Calculated properties

* amorphous SiO$_{2}$ surface with an OH density of 4.1 nm⁻², ethanethiol adsorbed, 1.45 nm² supercell: transition-state theory on r2SCAN+rVV10 (remark: not checked against measurements; one patch of a glass that a learned potential made; the slab has a lower form) Arrhenius E$_{des}$ for intact molecular desorption at 250 °C 0.68 eV, base-10 logarithm of the Arrhenius A factor for non-dissociative desorption in s⁻¹ at 250 °C 16.1, log10(k$_{des}$/s⁻¹) for molecular desorption at 150 °C 7.9, log10(k$_{des}$/s⁻¹) for molecular desorption at 250 °C 9.5, log10(k$_{des}$/s⁻¹) for molecular desorption at 350 °C 10.5, log10(k$_{des}$/s⁻¹) for molecular desorption at 450 °C 11.3
* α-ThSi2-type lanthanum disilicide, r2SCAN-relaxed structure: r2SCAN+SOC + Boltzmann transport with a constant mean free path (remark: the same calculation in r2SCAN missed its lab check) 1/(e·abs(mean R$_{H}$)) at 295 K 4.34 ×10²² cm⁻³, 295 K Hall mobility per nm of MFP 1.00 cm² V⁻¹ s⁻¹
* a-InGaZnO$_{4}$ model prepared by cooling at 3 K/ps, Zn atom (bonded to 4 O at 1.86 to 2.08 Å), no defects, quench #3: HSE06 on r2SCAN geometries (remark: such values missed their lab check; a learned potential made the glass; the sign means little, as η is near 1) ⁶⁷Zn quadrupolar coupling constant C_Q 32.2 MHz
* gaseous TiCl(OH)⁻, doublet, anion of: chloro(hydroxo)titanium: PBE0-D3(BJ)//ωB97X-D3(BJ) electronic energy difference E(quartet) − E(doublet) 0.04 eV
* baddeleyite (zirconia), nearest-neighbor F$_\text{O}$–V$_\text{O}$ pair, charge 0, spin 1/2, on the O site with 4 Zr at a mean 2.21 Å and the O site with 3 Zr at a mean 2.09 Å, about C1 symmetry, nucleus: O with 3 Zr at 2.05 to 2.14 Å, 5.08 Å from the atom with the most spin: HSE ¹⁷O Fermi contact term -4.82 MHz, uniaxial hyperfine constant b of the oxygen-17 nucleus (A∥ = a + 2b) -0.74 MHz, eQV_zz/h at the ¹⁷O nucleus -0.75 MHz, nuclear quadrupole coupling asymmetry η 0.54, integrated spin magnetization in the atom's Voronoi volume 0.006 electrons, spin-up minus spin-down s occupation in the atom's PAW sphere 0.001 electrons
* extra Cu atom in PSG with P:Si = 1:8, total charge +1, E$_{F}$ halfway between the band edges, sample mean over cells with the metal at each cell's lowest-energy site: PBEsol on r2SCAN geometries (remark: not checked against measurements; the glass is a bond-switching model) solution energy referenced to bulk Cu 1.70 eV, formation energy with μ_Cu set to the energy of an isolated Cu atom -2.38 eV
* gaseous thd, name: the neutral radical of the 2,2,6,6-tetramethyl-3,5-heptanedionato ligand: binary-encounter-Bethe (BEB) theory on Hartree-Fock orbitals with an ωB97M-V threshold peak total electron-impact ionisation cross-section 27.5 Å²
* YAG (YAG), Sb$_\text{Al}$ center, site 16a, first coordination shell 6 × O, average site–O distance 1.92 Å: r2SCAN with HSE06 band edges (remark: the host's gap may be too narrow) (0/2+) level relative to the valence band maximum 4.13 eV, (0/2+) level's depth below the conduction band minimum 2.13 eV
* breaking of the Si-Ge bond in a cluster model of SiGe, Si(GeH$_{3}$)(OH)$_{2}$-GeH$_{3}$, on reaction with NH$_{3}$ in the aqueous phase, 3 additional explicit H₂O, etchant at 1 mol L⁻¹, associative reaction path: ωB97M-V/SMD//B3LYP-D4 (remark: this method missed its lab check; ωB97M-V's barriers for Ge and SiGe are far above those from measured etch rates) overall free-energy barrier ΔG‡ (25 °C, largest climb from the reactants or any earlier minimum) 74.4 kJ mol⁻¹, common logarithm of the transition-state theory (TST) rate per bond per second in 1 molar etchant at 25 °C -0.2, log_10 of the second-order transition-state theory rate constant per bond in M⁻¹ s⁻¹ (25 °C, dilute limit) -0.2
* amorphous indium gallium zinc oxide with an atomic ratio of In:Ga:Zn = 1:1:2, O atom (bonded to 2 In and 1 Ga; 3.93 Å from the defect) at an O vacancy (charge 0; the missing O was bonded to 1 In, 1 Ga and 1 Zn; nearest metals Ga at 1.4 Å, In at 1.8 Å, Zn at 2.4 Å, Zn at 3.2 Å and Zn at 3.3 Å): HSE06 on r2SCAN geometries (remark: such values missed their lab check; a learned potential made the glass) ¹⁷O quadrupole coupling C_Q (eQV_zz/h) 5.81 MHz
* Ruddlesden-Popper Sr2TiO4 with 1 La for Sr and 1 Sc for Ti in 4 formula units, lowest arrangement found, stress-free, space group P1, the ideal Ruddlesden-Popper cell's axes a ≤ b, single domain at 0 K and fixed strain: GGA-PBEsol (remark: the same calculation in r2SCAN+rVV10 missed its lab check; the cell is polar, so this may be a frozen ferroelectric's response) mean static dielectric constant ε$_{0}$ 66.2, static dielectric constant ε$_{0}$ in the a direction 80.8, b-axis static dielectric constant 96.0, static relative permittivity along the c axis 21.8
* ScCu$_{4}$Sn in F-43m, cubic, r2SCAN-relaxed structure: r2SCAN+SOC + Boltzmann transport with a constant relaxation time (remark: the same calculation in r2SCAN missed its lab check on Hall coefficients for a constant mean free path; the lattice has imaginary phonons at 295 K in one or more functionals) low-field Hall coefficient R$_{0}$ at T = 295 K -3.58 ×10⁻¹⁰ m³/C
* reaction Ru(cymene)(chd)* + O* → Ru(cyclo[C(C(CH3)2)CHCHC(CH3)CHCH])(chd)* + OH* on Ru(10-11), chd: 1,3-cyclohexadiene, cymene: p-cymene: r2SCAN+rVV10//rev-vdW-DF2 (remark: this method puts whole depositions too far uphill) reaction energy at infinite separation of the adsorbed species -2.84 eV
* solid Sn3(Me)6S3, molecular crystal, space group P21/c, 8 formula units per primitive cell: rev-vdW-DF2 calculated density 2.291 g/cm3, lattice parameter along the unique axis 12.789 Å
* 4H-silicon carbide, K$_\text{i}$ center, μ$_{i}$ = μ$_{i}$(pure element) for every species: HSE (remark: a lower state may be missing; not checked against measurements) midgap formation energy 12.19 eV, ground-state defect charge for E$_{F}$ − E$_{V}$ = E$_{g}$/2 1 e, formation energy E$_{f}$ of the defect with charge +1 for a Fermi level at the top of the valence band 10.62 eV
* Rh (rhodium) in Fm-3m, cubic, under [100] uniaxial tensile stress: r²SCAN (remark: run without spin, though a magnetic state lies lower at the highest stress; past the first instability in r2SCAN) [010] lateral strain at a longitudinal tensile strain of 12.5% -3.0 %, [010] lateral strain at a longitudinal tensile strain of 15% -3.6 %, [010] lateral strain at a longitudinal tensile strain of 17.5% -4.2 %, [010] lateral strain at a longitudinal tensile strain of 20% -4.7 %, [010] lateral strain at a longitudinal tensile strain of 22.5% -5.1 %, [010] lateral strain at a longitudinal tensile strain of 25% -5.5 %
* cassiterite (tin dioxide), nearest-neighbor Ga$_\text{Sn}$–V$_\text{O}$ pair, lowest formation energy configuration for each q: HSE (remark: not checked against measurements) variation in defect formation energy with Fermi level at the top of the valence band, charge state +1, isotropic volume change of -1.5% -75 meV, variation in defect formation energy with Fermi level at the top of the valence band, charge state +1, isotropic volume change of +1.5% 58 meV, formation enthalpy change of the defect in charge state +1 with -2% equibiaxial strain in the (001) plane, Fermi energy at the valence-band edge -201 meV, formation enthalpy change of the defect in charge state +1 with +2% equibiaxial strain in the (001) plane, Fermi energy at the valence-band edge 95 meV, E$_{form}$(ε = -1%) − E$_{form}$(ε = 0), uniaxial σ ∥ [100], q = +1, E$_{F}$ = E$_{V}$, lowest-energy orientation -19 meV, E$_{form}$(ε = +1%) − E$_{form}$(ε = 0), uniaxial σ ∥ [100], q = +1, E$_{F}$ = E$_{V}$, lowest-energy orientation 10 meV
* slab of Si$_{0.5}$Ge$_{0.5}$(100)-(2×1) with each dimer atom capped by a single H and HCl subsequently added at an areal density of 0.8 nm⁻², recoil ejection of GeH2 from the surface, kick along the outward normal to the group GeH2 as a whole, which has 1 Ge-Si and 1 Ge-Ge bonds to the surface and whose Ge lies 1.76 Å below the highest atom, 1.22 nm² cell at 0 K: r2SCAN molecular dynamics (remark: not checked against measurements) threshold recoil energy E$_{th}$ 5.28 eV, recoil-threshold to frozen-atom-removal energy ratio 1.21
* native oxide of tungsten, modeled as amorphous WO$_{3}$ with 4.1 OH per nm², reaction pyridine → C5H4N* + H* (by C-H scission), 1.46 nm² supercell, gas pressure 10 Pa: transition-state theory on r2SCAN+rVV10 (remark: this method missed its lab check on sticking probabilities; a lower path may exist; one patch of a glass that a learned potential made; the product can fall back, so it assumes a further step that takes 1 s; with estimated vibrations) log10 of the net rate per site in s⁻¹ at 150 °C, ignoring competing reactions -19.5, log10 of the net rate per site in s⁻¹ at 250 °C, ignoring competing reactions -17.8, log10 of the net rate per site in s⁻¹ at 350 °C, ignoring competing reactions -16.9, log10 of the net rate per site in s⁻¹ at 450 °C, ignoring competing reactions -16.3
* OH-terminated amorphous HfO$_{2}$ (6.7 OH nm⁻²), Br atom (bonded to Hf, and to Hf of the surface) of intact adsorbed HfBr4, adsorbate coverage of 0.84 per nm²: r2SCAN on r2SCAN+rVV10 geometries (remark: one small patch, and a learned potential made the glass) Bader charge on Br in the ground state -0.64 e, Bader atomic charge q(Br) in the core-hole final state, hole charge counted 0.06 e, ΔN$_{Bader}$ of the adsorbate (core-hole state minus ground state, overestimates charge transfer) 0.15
* Ir (iridium) in Fm-3m, cubic, free-standing (111) nanofilm (thickness 0.67 nm), 3 layers of atoms, upper face decorated with ordered oxygen adatoms at an areal density of 7.8 nm⁻²: PBEsol on rescaled r2SCAN geometries (remark: functionals differ widely on its moments) largest atomic moment, m$_{max}$ 0.00 μ_B
* the gas-phase protolysis NbCl5 + N2H4 → Nb(NH2NH)Cl4 + HCl: ωB97X-D3(BJ) length of the new niobium–nitrogen bond in the first reaction product 1.93 Å, MBO(Nb–N) for the new bond in the first product 1.50, Hirshfeld atomic charge of niobium in product 1 0.73 e, newly formed H–Cl bond distance in product 2 1.28 Å, Mayer bond order of the new H-Cl bond in the second product 0.99
* CoPdP in P4/nmm, tetragonal, r2SCAN-relaxed structure: r2SCAN + Boltzmann transport with a constant mean free path (remark: this method missed its lab check; the mean Hall coefficient's sign depends on the scattering that is assumed) initial slope dρ_H/dB of the ordinary Hall resistivity for B ∥ a at 295 K (negative if electron-like) -14.3 ×10⁻¹⁰ m³/C, ordinary Hall resistivity per unit field ρ$_{H}$/B at 295 K for weak B along c (negative for electron-like conduction) -13.3 ×10⁻¹⁰ m³/C, ordinary Hall effect (OHE) coefficient averaged over orientations at 295 K (weak field, negative for electrons) -13.9 ×10⁻¹⁰ m³/C
* Mo$_{3}$Si (trimolybdenum silicide) in Pm-3n, cubic, molybdenum-on-silicon-site plus silicon monovacancy pair: r2SCAN + transition-state theory with r2SCAN vibrations (remark: this method missed its lab check on diffusion in compounds) lg D of the migrating defect, D in cm² s⁻¹, 300 °C -35.6